formula; system; functional; remark; transition level ε(+1/0) measured from the VBM [eV]
added nickel atom in sp²-hybridized amorphous BN; mean over the most stable site of each cell; DFT-r2SCAN; "not checked against measurements; the glass is a bond-switching model"; 1.07